Within HISS, the O interstitial near the amorphous Al2O3/bixbyite In2O3(001) interface (5.0 Å from interface 1 in a-Al2O3, coordinated by 2 Al and 1 O in the 0 charge state and by 3 Al in the -2 charge state) (remark: one site in one model; shallow levels aren't counted; its depth differs with its charge) is found to have a stable charge with the Fermi level at the VBM of bixbyite In2O3 of 0.00 e and a stable charge with the Fermi level at the CBM of bixbyite In2O3 of -2 e.